{"formula": "NdRu2Ge2(103) surface", "sg": "No. 139", "case": "Ru-terminated, with Ge beneath", "xc": "r2SCAN meta-GGA", "outer atoms move out from slab middle (Ru) [Å]": -0.15}
{"formula": "SiGe", "case": "Ta migration by the interstitial mechanism, ordered zinc-blende, charge 0, unpaired electrons: 1", "xc": "RPA+ on r2SCAN's orbitals", "remark": "If the spin changes on the way, to 3 unpaired electrons, the barrier in r2SCAN could be as low as 2.05 eV; If the spin changes on the way, to 3 unpaired electrons, the barrier in HSE06 could be as low as 2.01 eV; r2SCAN's gap at that k-point is only 0.44 eV in one structure, and the RPA is unsure at small gaps", "migration barrier (in all three dimensions) [eV]": 2.29}
{"formula": "Sr6ZrO8", "sg": "No. 225", "case": "Zr self-interstitial (Zr_i), in the growth that favours it most", "xc": "r2SCAN with HSE06 band edges", "formation energy with Fermi level at valence band top (charge -2) [eV]": 13.72, "formation energy with Fermi level at valence band top (charge -3) [eV]": 19.36, "formation energy with Fermi level at valence band top (charge -4) [eV]": 25.20}
{"formula": "InGaAlSb3", "sg": "Imm2", "case": "Si on Al's site", "xc": "HSE06 hybrid DFT", "transition level above valence band (+1/0) [eV]": 0.95, "transition level below conduction band (+1/0) [eV]": 0.00}